TiN (100), bare, reaction Ru(EtCp)(dmpd) → Ru(dmpd)* + EtCp* (Ru(EtCp)(dmpd) = (2,4-dimethylpentadienyl)(ethylcyclopentadienyl)ruthenium) at a full inhibitor layer of ethanol (bound by EtOH → C2H5O* + ½ H2; 6.7 per nm²), surface cell area 1.78 nm² | rev-vdW-DF2//r2SCAN+rVV10 (remark: not checked against measurements; a surface atom is drawn up, over an unknown barrier; from a constrained structure, not a true saddle) | energy of the transition state with respect to the separated reactants: 6.27 eV | reaction barrier from the adsorbed state: 6.75 eV | transition-state energy difference between the inhibited and uninhibited surfaces (inhibited − uninhibited, each at its best site): 5.65 eV
CsCl-type TiRu, after r2SCAN structural relaxation | LAK | ballistic conductance per unit area across the (001) plane: 0.423 ×10¹⁵ S/m² | ballistic conductance per unit area across the (110) plane: 0.417 ×10¹⁵ S/m² | ballistic conductance per unit area across the (111) plane: 0.421 ×10¹⁵ S/m²
Rh(cyclo[C(CH2)CHCHCHCH]) adsorbed on Rh(211) | optB88-vdW//rev-vdW-DF2 (remark: the same calculation in rev-vdW-DF2 missed its lab check) | formation energy E_f with respect to solid rhodium and gaseous CH4 and H2: 4.45 eV
clean β-Ga2O3(010) surface, ligand transfer O* + MoF6 → O-MoF5* + F*, which hands F to a top Ga atom (originally bonded to 3 O), 1.37 nm² supercell | rev-vdW-DF2//r2SCAN+rVV10 (remark: not checked against measurements; a surface atom is also pulled from its site; the surface is metastable, as it has a lower form) | energy barrier from the adsorbed state: 0.58 eV
Mo(NH2)Cl2 on β-Mo2N(001) with both Mo and N atoms in the terminating layer | RPBE//rev-vdW-DF2 (remark: the same calculation in rev-vdW-DF2 missed its lab check; some starts fell apart, so it may be short-lived) | formation energy referenced to solid Mo and gas-phase HCl, NH3 and H2: -2.38 eV
amorphous Ta2O5 with 4.7 OH/nm², reaction [C4H9O3P]H* + MoO2Cl2 → [C4H9O3P]MoO2Cl* + HCl at a full inhibitor layer of butylphosphonic acid (bound by BuPO3H2 + OH* → PC4H10O3* + H2O; 4.7 per nm²), 10 Pa gas pressure, 1.27 nm² cell | transition-state theory on optB88-vdW//r2SCAN+rVV10 (remark: not checked against measurements; one patch of a glass that a learned potential made; the slab has a lower form; with estimated vibrations) | common logarithm of the net per-site reaction rate in s⁻¹ at 250 °C, competition from other reactions ignored: -5.7 | common logarithm of the net per-site reaction rate in s⁻¹ at 400 °C, competition from other reactions ignored: -4.4 | common logarithm of the net per-site reaction rate in s⁻¹ at 550 °C, competition from other reactions ignored: -3.6
c-BN, Zn_{i} center, q = +2, without phonon-carrier scattering | HSE06 (partly with r2SCAN force constants) + T-matrix and Boltzmann transport (remark: the same calculation in r2SCAN missed its lab check on dopants that give free carriers; the defect's scattering is probably a little low; from a small supercell, whose images affect the defect strongly) | phononic thermal conductivity at 300 K with 1 × 10¹⁷ defects per cubic centimeter: 899 W/(m K) | phonon thermal conductivity at 300 K and a defect density of 1 × 10¹⁸ cm⁻³: 854 W/(m K) | phonon contribution to the thermal conductivity at 300 K with 1 × 10¹⁹ defects per cm³: 650 W/(m K) | k_ph (300 K, defect conc. 1e20 cm⁻³): 271 W/(m K)
Al [Fm-3m], Cu on one Al site paired with F displaced from the center of a second, vacant Al site, supercell of 108 sites, pair distance 4.26 Å, ideal sites 2.82 Å apart, no shared host neighbours, F with 3 neighbouring Al | PBEsol on rescaled r2SCAN geometries (remark: the same calculation in r2SCAN missed its lab check on indium's pairs in Cu and Ag; takes r2SCAN's k-mesh correction, which is too large for this functional; may include binding to the vacancy beside F; may not be converged with the k-mesh) | pair binding energy (positive when binding is favorable): 0.041 eV
Sn at the Σ5 (310)[001] symmetric tilt grain boundary in fcc Au, one solute atom per 0.54 nm² | DFT (r2SCAN) (remark: only its sign was checked against measurements) | Rice-Wang change in cleavage work per impurity atom (negative when embrittling), impurity at its minimum-energy site on either cleaved surface: -0.52 eV | change in the Griffith work of interfacial separation due to the solute (most stable site on either fracture surface): -0.15 J m⁻²
shorted thin-film capacitor of wurtzite-structured AlN(0001) with Ti-terminated TiN(111) as top and bottom electrodes, monodomain ferroelectric 8 cation layers thick, rocksalt-structured TiN strained to be commensurate with it, sharp interfaces | spin-polarized r2SCAN+rVV10 on geometries relaxed without spin (remark: the same calculation in HSE06 missed its lab check; sensitive to spin) | n-type Schottky barrier with polarisation pointing away from the interface: 2.30 eV | Φ_n (P pointing toward the interface): 2.51 eV | hole Schottky barrier height with polarization pointing away from the interface: 2.63 eV | p-type Schottky barrier with polarisation pointing towards the interface: 2.43 eV
hcp Ru Σ7 (21-30)[0001] symmetrical tilt grain boundary with C impurity, solute concentration at the boundary of 1 atom/0.61 nm² | DFT (r2SCAN) (remark: not checked against measurements; the host has moments that may be an artifact) | E_seg^FS of an interstitial solute from bulk Ru, solute kept at its as-cleaved position (negative = bound): -1.30 eV
gas-phase dissociative electron attachment e⁻ + Nb(NtBu)Br → Nb(NtBu) + Br⁻ | B2GP-PLYP-D3(BJ)//ωB97X-D3(BJ) (remark: not checked against measurements) | thermochemical threshold at 0 K: 1.00 eV
supported Ru2 cluster on SiO2(101) in the α-cristobalite phase (NH2 density 4.9 nm⁻²), most stable flat-lying geometry | r2SCAN+rVV10 (remark: the surface is metastable, as it has a lower form) | r_min(Ru-Ru) within the cluster: 2.25 Å | shortest bond length to surface N: 2.10 Å | cluster charge by Bader (QTAIM) partitioning: 0.01 e | total Hirshfeld spin moment of the cluster: 3.9 Bohr magnetons | cluster–support adhesion energy, E_adh (gas-phase cluster fixed in the adsorbed geometry as reference, positive for binding): 2.38 eV
K single atom + V_S(top) in free-standing GaS monolayer, transition state for permeation through the layer | r2SCAN+rVV10 | z coordinate relative to the sheet's mid-plane: -2.43 Å | Bader charge on the K atom: 0.78 e | Hirshfeld spin moment of K: 0.04 Bohr magnetons | total spin moment M_tot: 1 Bohr magnetons | minimum K–S separation: 2.73 Å | structural deformation energy of the sheet: 4.72 eV
low-density amorphous InGaZnO4 (5.24 g/cm³) with an O vacancy, 168-atom model no. 5, E_F = E_CBM, chemical potential from ½O2 | hybrid DFT (HSE06) (remark: a learned potential made the glass; not checked against measurements) | E_f at the most stable site (q = 0): 2.49 eV
baddeleyite-type HfO2, O_{i} center, total spin moment of 1 μB in the +1 charge state and 0 μB in the 0 charge state | HISS (remark: such values missed their lab check) | reorganisation energy λ for q = +1, starting at the q = 0 equilibrium geometry: 1.57 eV | reorganisation energy λ for q = 0, starting at the q = +1 equilibrium geometry: 1.93 eV
MFM capacitor at V = 0 (film: Pca21 Hf0.5Zr0.5O2 (111), both electrodes: Ru (0001)), 6 cation planes thick, ordered alloy, hcp Ru strained to fit the film, abrupt single-domain model, polarization counted from cubic fluorite, with Ta in place of all the outermost cations and 1/2 O added for each outermost cation at its top interface | LDA on r2SCAN+rVV10 geometries (remark: not checked against measurements) | difference in electron barrier height averaged over both contacts (upward minus downward polarisation): -0.12 eV | up-polarity energy with respect to down polarity: -0.50 J m⁻²
amorphous indium gallium zinc oxide with an atomic ratio of In:Ga:Zn = 4:2:3, 24 Zn atoms, melt-quench model no. 6, without defects | r2SCAN with semicore states (remark: such values missed their lab check; a learned potential made the glass) | average magnitude of the ⁶⁷Zn quadrupole coupling constant C_Q over all Zn atoms: 23.5 MHz | mean abs(C_Q) of ⁶⁷Zn (18 sites, Zn–O CN = 4): 24.2 MHz | mean abs(C_Q) of ⁶⁷Zn (6 sites, Zn–O CN = 5): 21.6 MHz
the reaction NH3* → NH2* + H* on W(110) | RPBE//rev-vdW-DF2 | forward activation barrier from the adsorbed reactant: 1.00 eV | transition-state energy relative to the gas-phase reactant: 0.24 eV
amorphous indium gallium zinc oxide with an atomic ratio of In:Ga:Zn = 3:1:1, O atom (bonded to 3 In and 1 Ga at 1.86 to 2.60 Å), melt-quench model no. 3, without defects | HSE06 on r2SCAN geometries (remark: such values missed their lab check; a learned potential made the glass) | C_Q (e²qQ/h) of ¹⁷O: -3.90 MHz
rutile GeO2 [P42/mnm], F migration by the interstitial mechanism, path: the lowest for long-range travel along one line, charge -1 | DFT (PBEsol) (remark: a rival form or path lies close; not checked against measurements) | lowest principal value of the elastic dipole difference, saddle point minus orientation-averaged ground state (positive = expansive): -1.3 eV | ΔP_2 (ΔP_1 ≤ ΔP_2 ≤ ΔP_3), principal values of the saddle-point elastic dipole minus the orientation-averaged ground-state dipole, positive = expansive: 1.9 eV | maximum eigenvalue of the elastic dipole difference P_saddle − ⟨P_gs⟩, with ⟨ ⟩ the average over orientations (positive = expansive): 4.6 eV
gaseous Mo(C6H6)(CO), name: (benzene)(carbonyl)molybdenum | ωB97M-V without VV10//ωB97X-D3(BJ) (remark: not checked against measurements) | isotropic static electronic polarizability: 18.0 Å^3
Cu3Au [Pm-3m], complex stacking fault on (111), with a shift of 1/6[11-2] | LDA on r2SCAN geometries (remark: the same calculation in r2SCAN missed its lab check) | fault energy per unit area: 165 mJ/m²
diffusion of the Ni vacancy along the (011) twin boundary in MnP-type NiSi | RPBE (remark: not checked against measurements) | diffusion barrier along [100]: 1.78 eV | diffusion barrier along [01-1]: 1.73 eV | migration barrier along the easiest direction, referenced to bulk: -0.09 eV | migration barrier in the easiest direction minus the bulk's, plus the segregation energy: -0.31 eV